At the r2SCAN+U+rVV10 level, PbCu2O4 [I41/a] shows a formation energy per atom of -0.9 eV atom⁻¹. According to DFT-r2SCAN, trigonal Ti4Cd4B7 [P-3m1, no. 164] has a formation energy per atom of -0.8 eV atom⁻¹. According to DFT-r2SCAN, triclinic NaSbTe3O12·H2O [P1, no. 1] has a formation energy per atom of -1.2 eV atom⁻¹. At the r2SCAN+rVV10 level, tetragonal Ca2YO3 [I4/mmm, no. 139] shows a formation energy per atom of -3.2 eV atom⁻¹. According to DFT-r2SCAN, orthorhombic LaTa2N4 [Cmcm, no. 63] has a formation energy per atom of -1.5 eV atom⁻¹. According to DFT-HSE06, Bi8In3IrTa3SbO28 [P1] has a formation energy per atom of -1.7 eV atom⁻¹. At the DFT-r2SCAN level, cubic NaScTi6N8 [Fm-3m, no. 225] shows a formation energy per atom of -1.7 eV atom⁻¹. According to DFT-r2SCAN, orthorhombic Cu23O12 [P222, no. 16] has a formation energy per atom of -0.5 eV atom⁻¹.